Computed values

compound  symmetry  case  theory  remark  result
trigonal ditungsten carbide (W₂C)  P3̄1m, No. 162  vacancy-mediated migration of silicon, on W's site, paired with a vacancy of W  r2SCAN  not checked against measurements; activation energies built on it missed their lab check  energy barrier for migration parallel to [001] 2.86 eV; upper-bound activation energy for migration in three dimensions 3.02 eV; highest saddle-point energy for solute jumps, relative to the most stable solute–vacancy pair 2.71 eV
3C-silicon carbide  -  interstitial copper diffusion, path: the lowest for long-range travel, charge +1  r2SCAN  not checked against measurements  migration barrier 1.70 eV; migration volume (positive if pressure raises the barrier) 1.9 Å³; ∂Em/∂ε_biax in the (001) plane, tensile strain positive -36 meV/%; smallest signed change in migration barrier per unit tensile strain over all orientations, uniaxial stress along [110] -52 meV/%; maximum strain derivative of the migration barrier over orientations, uniaxial stress along [110] (tensile strain positive) 13 meV/%
orthorhombic nickel monosilicide (NiSi)  Pnma, No. 62  interstitial gallium diffusion, axes b < a < c  r2SCAN  not checked against measurements  energy barrier for migration parallel to [010] 1.35 eV; migration energy in the (100) plane 1.72 eV; Em (3D) 1.86 eV; solution energy at the highest saddle point, relative to bulk Ga 4.08 eV
trigonal Al3 Pt2  P3̄m1, No. 164  Vac_Pt  RPBE  the same calculation in r2SCAN missed its lab check on diffusion in compounds; a lower path may exist  migration barrier along c 2.74 eV; Q∥c (formation plus migration), stoichiometric crystal at 300 °C 4.14 eV
cubic ruthenium aluminide (RuAl)  Pm3̄m, No. 221  vacancy-mediated migration of cobalt, on Al's site, paired with a vacancy of Al  PBEsol on r2SCAN geometries  not checked against measurements; an upper bound; activation energies built on it missed their lab check  Em (3D) 3.13 eV; highest saddle-point energy for solute jumps, relative to the most stable solute–vacancy pair 1.58 eV
tetragonal molybdenum disilicide (MoSi₂)  I4/mmm, No. 139  interstitial nickel diffusion  RPBE on r2SCAN geometries  not checked against measurements  migration energy in the (001) plane 3.41 eV; upper-bound activation energy for migration in three dimensions 3.66 eV
rhombohedral perovskite lanthanum aluminate  -  interstitial chlorine diffusion, path: the lowest for long-range travel, charge +1  PBEsol  not checked against measurements  migration barrier 1.47 eV
orthorhombic lutetium monosilicide (LuSi)  Cmcm, No. 63  Siᵢ  r2SCAN  this method missed its lab check on diffusion in compounds  energy barrier for migration in the a direction, Em 1.37 eV; Qa (E_f + Em), stoichiometric crystal at 300 °C 4.88 eV; migration barrier along b 1.40 eV; activation energy Q for diffusion ∥ b, defect formation energy plus migration barrier, stoichiometric compound at 300 °C 4.91 eV; migration barrier along c 0.98 eV; Q∥c (formation plus migration), stoichiometric crystal at 300 °C 4.48 eV
the Zr adatom on Zr-terminated CuAl2-type Zr2Si(110)  -  ideal cut, lowest-energy termination  RPBE  the same calculation in r2SCAN missed its lab check on pure metals' adatoms; this ideal face wouldn't be stable in equilibrium  Em∥, migration barrier in the [001] direction 0.90 eV; effective diffusion barrier along [001], formation energy plus migration barrier, stoichiometric crystal at 300 °C 1.98 eV; Em (⊥ [001]) 0.90 eV; activation energy for diffusion perpendicular to [001] (formation + migration), stoichiometric crystal at 300 °C 1.98 eV
fcc gold  -  migration of the Ti_Au–Vac_Au pair, path: the lowest for long-range travel  RPBE  -  migration barrier 1.11 eV
tetragonal dimolybdenum nitride (Mo₂N)  I4₁/amd, No. 141  vacancy-mediated migration of aluminum, on Mo's site, paired with a vacancy of Mo  RPBE on r2SCAN geometries  not checked against measurements; the host's order may not be its lowest; the perfect host can distort, which makes this less sure; the ideal crystal is unstable in this method; activation energies built on it missed their lab check  energy barrier for migration parallel to [010] 2.61 eV; upper-bound activation energy for migration in three dimensions 2.61 eV; highest saddle-point energy for solute jumps, relative to the most stable solute–vacancy pair 0.72 eV
C  Fd-3m  Ar migration by the interstitial mechanism, path: the lowest for long-range travel, charge 0  r2SCAN  -  migration barrier 2.55 eV
cubic zirconium nitride (ZrN)  Fm3̄m, No. 225  vacancy-mediated migration of titanium, on Zr's site, paired with a vacancy of Zr  optB86b-vdW on r2SCAN geometries  not checked against measurements; activation energies built on it missed their lab check  Em (3D) 4.03 eV; highest saddle-point energy for solute jumps, relative to the most stable solute–vacancy pair 3.51 eV
wurtzite aluminum nitride  -  interstitial sodium diffusion, path: the lowest for long-range travel within one plane, charge +1  r2SCAN  depends on the cell's size; not checked against measurements  migration barrier 1.44 eV; migration volume (positive if pressure raises the barrier) 4.3 Å³; ∂Em/∂ε_biax in the (001) plane, tensile strain positive 102 meV/%; smallest signed change in migration barrier per unit tensile strain over all orientations, uniaxial stress along [100] 36 meV/%; maximum strain derivative of the migration barrier over orientations, uniaxial stress along [100] (tensile strain positive) 38 meV/%
diffusion of the interstitial H along the Σ5 (310)[001] symmetric tilt grain boundary in diamond-cubic Si  -  charge 0  PBEsol  not checked against measurements  barrier height for diffusive migration along [001] 0.57 eV; barrier height for diffusive migration along [13̄0] 0.57 eV; migration barrier along the easiest direction, referenced to bulk 0.34 eV; migration barrier in the easiest direction minus the bulk's, plus the segregation energy -0.07 eV
hexagonal vanadium aluminum carbide (V₂AlC)  P6₃/mmc, No. 194  interstitial silicon diffusion  RPBE on r2SCAN geometries  not checked against measurements  migration energy in the (001) plane 0.34 eV; upper-bound activation energy for migration in three dimensions 4.94 eV; solution energy at the highest saddle point, relative to bulk Si 3.21 eV
hexagonal zirconium diboride (ZrB₂)  P6/mmm, No. 191  interstitial nickel diffusion  r2SCAN  not checked against measurements  migration energy in the (001) plane 1.76 eV; Em (3D) 2.01 eV; relative energy of the true interstitial configuration, referenced to the most stable configuration with the atom on a host site 1.37 eV; migration barrier for purely interstitial diffusion, without occupying a host lattice site 0.39 eV
fcc Ir  Fm-3m  B migration by the interstitial mechanism, path: the lowest for long-range travel  r2SCAN  -  migration barrier 2.35 eV
diamond-cubic germanium  -  interstitial phosphorus diffusion, path: the lowest for long-range travel, charge +1  r2SCAN  -  migration barrier 0.39 eV
hexagonal tantalum disilicide (TaSi₂)  P6₂22, No. 180  interstitial titanium diffusion  RPBE on r2SCAN geometries  not checked against measurements  energy barrier for migration parallel to [001] 0.51 eV; Em (3D) 0.52 eV; solution energy at the highest saddle point, relative to bulk Ti 4.95 eV
hexagonal titanium (Ti)  P6₃/mmc, No. 194  interstitial cobalt diffusion  r2SCAN  not checked against measurements; a lower path may be missing; activation energies built on it missed their lab check  energy barrier for migration parallel to [001] 0.14 eV; upper-bound activation energy for migration in three dimensions 0.20 eV
cubic titanium nitride (TiN)  Fm3̄m, No. 225  vacancy-mediated migration of palladium, on N's site, paired with a vacancy of N  optB86b-vdW on r2SCAN geometries  not checked against measurements; activation energies built on it missed their lab check  Em (3D) 3.52 eV; highest saddle-point energy for solute jumps, relative to the most stable solute–vacancy pair 1.75 eV
monoclinic HZO (HfZrO₄)  Pc, No. 7  interstitial carbon diffusion, an ordered alloy, path: the lowest for long-range travel along one line, charge -2  r2SCAN  not checked against measurements  migration barrier 1.28 eV
Re  P63/mmc  Ta migration by the vacancy mechanism, on Re's site, paired with a vacancy of Re  optB86b-vdW on r2SCAN geometries  not checked against measurements  migration energy in the (001) plane 1.72 eV; upper-bound activation energy for migration in three dimensions 1.82 eV; highest saddle-point energy for solute jumps, relative to the most stable solute–vacancy pair 0.57 eV; solute–vacancy binding energy (positive = attractive) 0.26 eV